DFT results

rhombohedral Cd3ZnTeSe3 in R3m | HSE06 hybrid DFT (remark: doubtful: it includes the strain energy of another functional's geometry) | formation energy referenced to the P-43m phases of Cd3ZnSe4 and Cd3ZnTe4 12.85 meV/atom
orthorhombic Cd3ZnTe2Se2 in Cmm2 | PBEsol+D3 | formation energy referenced to the P-43m phases of Cd3ZnSe4 and Cd3ZnTe4 15.16 meV/atom